Simulation summary

ordered PtGe0.25Si0.75 (Pmc21), -2% uniaxial deformation along [010]; r2SCAN; volume: 15 Å³/atom